Simulation summary

formula; space group; theory; remark; result
orthorhombic GaAl2As3; Pmn2_1, no. 31; B1WC; -; computed smallest direct gap 2.127 eV
rhombohedral MgGeN2; R-3m, no. 166; SOGGA; doubtful: the cell is unstable against strain in DFT; "elastic constant C11 127.9 GPa; elastic constant C12 43.97 GPa; elastic constant C13 48.64 GPa; elastic constant C33 329.0 GPa; elastic constant C44 -39.58 GPa"